First-principles data

| crystal | system | theory | remark | quadrupole coupling constant C_Q of ¹¹⁵In [MHz] |
|---|---|---|---|---|
| amorphous InGaZnO₄ cooled from the melt at 270 K/ps | In atom (bonded to 5 O; 3.55 Å from the defect) at an O vacancy (charge 0; the missing O was bonded to 1 In, 1 Ga and 2 Zn; nearest metals Ga at 1.5 Å, In at 1.9 Å, Zn at 2.2 Å, Zn at 2.5 Å and In at 3.5 Å) | HSE06 on r2SCAN geometries | such values missed their lab check, which had only other elements; a learned potential made the glass | -121 |